{"compound": "monoclinic CsAgMnO3", "space_group": "P21/m", "method": "r²SCAN+U", "calculated minimum direct band gap [eV]": 2.14}